Crystal & Space group & System & Theory & Remark & Result \\
\hline
InGaZnO4 in the amorphous state & - & Ga atom (neighbours O at 1.86, 1.92, 1.94 and 1.96 Å; H at 1.65 Å; nearest metal Zn at 2.81 Å; 1.65 Å from the defect) at interstitial H (charge -1; as H on metal; nearest metals Ga at 1.7 Å, Zn at 1.7 Å, Zn at 2.8 Å, Ga at 3.1 Å and Zn at 3.2 Å) & r²SCAN & not checked against measurements; a learned potential made the glass; usually not the lowest form at this charge; without the cell's charged background, about 0.2 eV higher per unit of positive charge; with the core hole its sign may differ & initial-state Ga 1s binding-energy shift (relative to its element's mean in the defect-free film) -0.28 eV; initial-state Ga 1s binding-energy shift (relative to the same atom without the defect) -0.23 eV \\
individual Cu ad-atom on Cu(100) whose topmost layer has one in four atoms replaced by Cr & - & - & transition-state theory on RPBE with PBEsol's prefactor & not checked against measurements; the added element's arrangement is assumed; the prefactor is assumed, and may be tenfold off & rate per path of exchange with a surface atom (25 °C) 2.7 s⁻¹; rate per path of exchange with a surface atom (100 °C) 760 s⁻¹; rate per path of exchange with a surface atom (250 °C) 470000 s⁻¹; rate per path of exchange with a surface atom (400 °C) 1.7e+07 s⁻¹ \\
otherwise H-covered Si(001)-2×1 with rebonded SB steps & - & reaction SiH4(g) → SiH3* + H* (dissociative adsorption) at two neighbouring rebonded atoms at a step's foot (bare Ge and bare Ge), 4.73 nm² cell & r2SCAN+rVV10 & this method missed its lab check on barriers & activation barrier (from the adsorbed state) 0.11 eV; transition-state energy (relative to the separated reactants) -0.16 eV; reverse barrier 1.81 eV \\
Mo(CO)(NO)(ads) → Mo(NO)(ads) + CO(ads) on Mo(111) & - & - & optB88-vdW//rev-vdW-DF2 & this method puts whole depositions too far uphill & reaction energy (each species adsorbed separately) 0.24 eV \\
La-Nb co-doped m-ZrO2 (P21/c), 6.25 cat% La and 6.25 cat% Nb & - & clamped to the polar phase's (001) plane at +2% biaxial strain, in its own lowest orientation, one quasi-random Zr28La2Nb2O64 cell & PBEsol & not checked against measurements & shortest edge of the pseudocubic cell 5.173 Å; middle edge of the pseudocubic cell 5.188 Å; longest edge of the pseudocubic cell 5.383 Å \\
C(0001) (graphite) & - & one impact of a neutral 14 eV Ar atom, incident at 45° from the normal, on a line that passes 1.26 Å from C at the top and 0.43 Å from C at the top, slab at 0 K, depths below the host's highest atom, negative above it & r2SCAN molecular dynamics & one trajectory, not a mean & gain in potential energy (at 148.1 fs) 3.44 eV \\
Re + Pt system (two neutral atoms in free space) & - & lowest electronic state found, positive if the Pt end is positive & scalar-relativistic r2SCAN & - & dipole moment (0.45 Å apart) -1.28 D; dipole moment (0.5 Å apart) -1.34 D; dipole moment (0.6 Å apart) -2.33 D; dipole moment (0.7 Å apart) 0.50 D; dipole moment (0.8 Å apart) -1.90 D; dipole moment (0.9 Å apart) -1.48 D \\
amorphous In-Ga-Zn oxide (In:Ga:Zn = 3:2:1) & - & O atom (bonded to 3 In and 1 Ga at 1.87 to 2.29 Å), defect-free, quenched sample 2 & r2SCAN with semicore states & such values missed their lab check; a learned potential made the glass & quadrupole coupling C_Q of ¹⁷O 2.27 MHz \\
wurtzite AlN & P63mc & N on Al's site, charge -2, spin 1, about Cs symmetry, nucleus: N with 1 N at 1.33 Å and 3 Al at 1.92 to 1.93 Å, 1.33 Å from the atom with the most spin & PBEsol on HSE06 geometries & - & isotropic ¹⁴N hyperfine coupling a -2.39 MHz; axial ¹⁴N hyperfine coupling b (A∥ = a + 2b) -3.65 MHz; quadrupole coupling eQVzz/h of ¹⁴N 1.87 MHz; net spin on the atom (in its Voronoi cell) 0.304 electrons \\
amorphous Si3N4, surface groups: 4.3 NH2/nm² + 4.3 NH/nm² & - & inhibitor layer of pyrrole (bound by pyrrole → C4H4N* + H*, opening a bond of the surface), 1.16 nm² cell & r2SCAN+rVV10 & this method missed its lab check on layers' densities and losses; one patch of a glass that a learned potential made; sensitive to the site; the slab has a lower form; this layer may not form & reaction energy per added molecule (from 0 to 0.9 per nm²) -2.04 eV \\
CF3C(O)C(CF3)2 + F channel of gas-phase C5F10O dissociation & - & parent molecule: perfluoro(3-methyl-2-butanone) & B2GP-PLYP-D3(BJ)//ωB97X-D3(BJ) & not checked against measurements & bond dissociation energy at 0 K 4.39 eV \\
amorphous In-Ga-Zn oxide (In:Ga:Zn = 1:1:2) & - & Ga atom (bonded to 4 O; 3.96 Å from the defect) (the higher in coupling of 2 such) at an O vacancy holding two H (charge 0; as two H on metals; the missing O was bonded to 3 In and 1 Zn; nearest metals In at 2.1 Å, Zn at 2.3 Å, In at 2.5 Å, In at 2.6 Å and Zn at 3.4 Å) & LAK on r2SCAN geometries & such values missed their lab check; a learned potential made the glass; includes a lasting rearrangement of the glass & quadrupole coupling C_Q of ⁷¹Ga -13.6 MHz \\